First-principles data

Task: estimate the GLLB-SC result for CuNbO3 (space group R-3c) (remark: doubtful).
Answer: hole mass (harmonic mean over directions) 3.222 m_e

Task: estimate the DFT (PBE) result for Mg3CdZn2O6 (space group Cm).
Answer: mean electron effective mass 0.25 m_e

When LiAl (Fd-3m) is measured, the formation enthalpy is -48.1 kJ/mol (298 K).
Q: What does DFT-LDA give for B32 lithium aluminide?
A: The formation energy is -0.21 eV/atom.

Task: estimate the r2SCAN meta-GGA result for Ga6P5As (space group R3).
Answer: calculated band gap 1.51 eV

Q: What does DFT (PBEsol) give for La2FeCoO6 (space group C2/c)?
A: The volume is 11.1 Å³/atom.

Q: What does DFT (PBEsol) give for a 2D sheet of CdPSe3 (isotropic in-plane strain of +4%)?
A: The calculated smallest direct gap is 1.357 eV.

Task: estimate the HSE06 hybrid DFT result for Mg5S2Se3 (space group I-4m2).
Answer: calculated smallest direct gap 3.703 eV

Q: What does DFT (PBE) give for PtGe2 (platinum digermanide) (space group Pnnm) (under biaxial strain of +1% in the (100) plane)?
A: The density of states within about 0.2 eV of the Fermi level is 0.382 states/eV per atom, the energy relative to the unstrained cell is 1.511 meV/atom and the mean in-plane stress, positive in tension is 1.239 GPa.